First-principles data

At the hybrid DFT (HSE06) level, the (001) surface plane of barium silver chromium telluride (BaAgCrTe3) in No. 11 (9.5 Å thin film) (remark: doubtful) shows a work function of 5.34 eV.
At the DFT (PBEsol) level, a (100) film of Zn2InAl2 (about 10 Å thick (on the ordered crystal's own axes), with Tl for the outermost In) shows a density of states within about 0.2 eV of the Fermi level of 0.422 states/eV per atom.
According to optB88-vdW, niobium tungsten molybdenum sulfide (NbW2MoS8) in No. 44 has a density of states within about 0.4 eV of the Fermi level of 0.295 states/eV per atom.
According to r2SCAN+SOC, BaSrF2 in R-3m has an energy of formation of -3.10 eV/atom.
At the DFT (PBEsol) level, Ta substituting for Ti in TiNiGe in P4/nmm (1 in 8) shows a density of states within about 0.4 eV of the Fermi level of 0.584 states/eV per atom.
According to MS0, the (010) surface plane of silver tin selenide (Ag2SnSe3) in No. 43 (19.2 Å thin film) has an electron affinity of 5.01 eV.
At the DFT (PBEsol) level, MnFeHfSi2 in I-4m2 shows a lattice constant a of 3.695 Å, a lattice constant c of 9.935 Å, a density of 8.460 g/cm³, a mean distance to the nearest neighbour of 2.391 Å and a shortest distance between two atoms of 2.275 Å.
According to DFT (r2SCAN), O substituting for S in Ti5As2S in Pbam (1 in 4) has a density of states within about 0.4 eV of the Fermi level of 0.686 states/eV per atom.
According to DFT (r2SCAN), BIrNSr in No. 129 has a density of states within about 0.2 eV of the Fermi level of 0.384 states/eV per atom.
According to hybrid DFT (HSE06), an ultrathin sheet of tin zirconium oxide (SnZrO3) in No. 148 (3 monolayers) has an ionization energy of 5.34 eV.
At the DFT (PBEsol) level, a zinc-for-gallium substitution (Zn_Ga) (6-fold site) in Ni-Ga-Al compound Ni6Ga8Al in No. 148 (1/16 substitution) shows a density of states within about 0.4 eV of the Fermi level of 0.294 states/eV per atom.
At the r2SCAN+rVV10 level, an arsenic-for-tellurium substitution (As_Te) in N2TeZr2 in No. 194 (1/6 substitution) shows a substitution energy of 0.63 eV.
According to hybrid DFT (HSE06), a silver-for-copper substitution (Ag_Cu) (site 1 of 2) in Hf-Cu-Ga compound Hf2Cu3Ga in No. 69 (16.7% Ag doping) has a density of states within about 0.4 eV of the Fermi level of 0.544 states/eV per atom.
According to DFT (LDA), Bi3Cl2Sb9Se10Te6 in No. 1 (intermediate defect pair) has a computed gap between filled and empty levels of 0.000 eV.
At the PET-OMAD-S (machine-learned potential) level, the (100) surface plane of barium copper gallium sulfide (BaCu2GaS4) in No. 121 (6.3 Å thin film) shows a surface energy of 0.32 J/m2.
At the r2SCAN+D3(BJ) level, the Ru-Rh-Pt compound Ru3RhPt2 in No. 156 shows an energy of formation of 0.00 eV/atom.
According to PBEsol+DMFT, the (11-20) surface plane of thallium cadmium chromium chloride (TlCdCrCl6) in No. 149 (6.5 Å thin film) has a computed band gap of 1.33 eV.
According to DFT (PBEsol), the Pd-Cu-In-Sn compound Pd6Cu6InSn2 in No. 12 has a volume of 14.5 Å³/atom.
At the hybrid DFT (HSE06) level, the (100) surface of Pd2CuIn in I4/mmm (10.1 Å film) (remark: doubtful: it includes the strain energy of another functional's geometry) shows a surface energy of 1.33 J/m2.
According to DFT (r2SCAN), the (110) surface of MgRhSb in F-43m (13.1 Å film) has a density of states within about 0.2 eV of the Fermi level of 0.563 states/eV per atom.
At the DFT (r2SCAN) level, the (100) surface of Pt4Cu3Al in C2/m (5.9 Å film) shows a work function of 5.07 eV.
According to hybrid DFT (HSE06), a neutral titanium vacancy defect (Vac_Ti) (11-fold site) in titanium cobalt sulfide (Ti6CoS2) in No. 157 (27-atom supercell, referenced to the pure elements) (remark: doubtful: it includes the strain energy of another functional's geometry) has a defect formation energy of 2.16 eV.
According to DFT (PBEsol), the La-Ni-Zn compound LaNi3Zn2 in No. 63 has an elastic Debye temperature of 285.0 K.
According to DFT (PBEsol), a cadmium-for-palladium substitution (Cd_Pd) (site 2 of 4) in Pd-Ni-Sn compound Pd9NiSn2 in No. 123 (11.1% Cd doping) has a lattice constant c of 12.14 Å and a mean distance from the doped site to its 12 nearest neighbours of 2.888 Å.
According to DFT (LDA), the (001) surface plane of Sr-Au-Sn compound SrAu3Sn2 in No. 12 (13.2 Å thin film) (remark: doubtful: it includes the strain energy of another functional's geometry) has a surface energy of 0.95 J/m2.
At the DFT (PBEsol) level, the Ti-Ta-In compound Ti3TaIn2 in No. 164 shows a volume of 17.8 Å³/atom.
At the hybrid DFT (HSE06) level, a bismuth-for-tantalum substitution (Bi_Ta) in C15 TaV2 in No. 227 (25% Bi doping) shows a density of states within about 0.4 eV of the Fermi level of 0.732 states/eV per atom.
According to hybrid DFT (HSE06), Ga3PAs2 in Cc has a shortest distance between two atoms of 2.372 Å.
According to DFT (PBEsol), a niobium-for-titanium substitution (Nb_Ti) (site 1 of 2) in Ti-Sn compound Ti3Sn in No. 139 (1/27 substitution) has a density of states within about 0.4 eV of the Fermi level of 1.278 states/eV per atom.
According to DFT (r2SCAN), the (010) surface plane of Co-Ag-Cu-Al compound Co2AgCu2Al5 in No. 8 (4.0 Å thin film) has a mean distance to the nearest neighbour of 2.413 Å, a distance between the film's outermost nuclei of 3.164 Å and a shortest distance between two atoms of 2.292 Å.
According to hybrid DFT (HSE06), the (101) surface plane of calcium lanthanum cobalt phosphide (CaLaCo4P4) in No. 123 (3.5 Å thin film) has a computed band gap of 0.00 eV.
At the r2SCAN+SOC level, the (100) surface plane of titanium niobium silicide (TiNb2Si2) in No. 127 (10.0 Å thin film) (remark: doubtful: it includes the strain energy of another functional's geometry) shows a surface energy of 2.94 J/m2.